| compound | space group | system | method | result |
|---|---|---|---|---|
| Pt₂KSe₃ | R3̄m, #166 | neutral K vacancy (VK), supercell size: 24 atoms | PBE | largest local magnetic moment (spin contribution) 0.057 μ_B |
| Ta3Al5 | Pmmm | neutral Al vacancy (site 2 of 4), 32-atom cell | PBE | density of electronic states g(E) within roughly 0.4 eV on either side of the Fermi level 0.478 states/eV per atom |
| Ge5Sn7 | Cm | As substituting for Sn (site 2 of 7), 7.14% As | r²SCAN | density of electronic states g(E) within roughly 0.4 eV on either side of the Fermi level 0.185 states/eV per atom |
| Ni₂PdPtSi₄ | Pm, #6 | - | r²SCAN | formation enthalpy -0.5 eV atom⁻¹ |